Computed values

| Crystal | Symmetry | Case | Theory | Remark | Defect formation enthalpy ΔH_f [eV] |
|---|---|---|---|---|---|
| Cu3Au-type VIr3 | - | neutral missing vanadium atom, V-rich | r²SCAN | - | 3.51 |
| Cd2 S1 Se2 Zn1 | Cmc21 | neutral missing cadmium atom, Cd-rich | r²SCAN+rVV10 | - | 3.83 |
| titanium(IV) sulfide | R-3m | neutral missing sulfur atom, S-rich | r²SCAN+rVV10 | - | 1.54 |
| Nb3AlC2 | P63/mmc | neutral C vacancy, C-rich | r²SCAN | - | 1.47 |
| Mo1 O12 Te3 Y2 | Pnma | neutral missing oxygen atom, site 8d at 0.16 0.51 0.04, O-rich | r²SCAN+rVV10 | - | 3.14 |
| La1 Mg1 Ni4 | F-43m | neutral missing lanthanum atom, La-rich | r²SCAN | ends as Mg on La's site beside a vacancy of Mg | 1.72 |
| Sr6CaZr(BO3)6 | R-3 | neutral Zr vacancy, Zr-rich | r²SCAN | - | 15.24 |
| Ag2 Ba1 Ge1 S4 | I-42m | neutral missing barium atom, Ba-rich | r²SCAN | - | 5.74 |
| F2 O1 Sb2 Sr2 Ti2 | I4/mmm | neutral missing strontium atom, Sr-rich | r²SCAN | - | 4.19 |
| Cd1 Mg1 O2 | R-3m | neutral missing oxygen atom, O-rich | r²SCAN | - | 4.32 |
| Ge1 Si7 Ti4 | P-1 | neutral missing silicon atom, site 2i at 0.17 0.62 0.78, Si-rich | r²SCAN | - | 0.55 |
| Ca5 Sb3 | P63/mcm | neutral missing antimony atom, Sb-rich | r²SCAN+rVV10 | - | 3.85 |